Calculated properties

Crystal  Method  Remark  E$_m$ of interstitial C along [001] [eV]  E$_m$ of interstitial C along [1$\bar{3}$0] [eV]
C diffusion along the Σ5 (310)[001] symmetric tilt grain boundary in fcc Cu  DFT (PBEsol)  the same calculation in r2SCAN missed its lab check  0.77  1.14